Crystal  Symmetry  System  Functional  Mean density of states in a window of roughly ±0.2 eV centred on E_F [states/eV per atom]  Mean Fermi speed [10⁵ m/s]
tantalum niobium carbide TaNbC2  P3m1, no. 156  in the unit cell of TaNbN2  DFT-PBEsol  0.673  4.048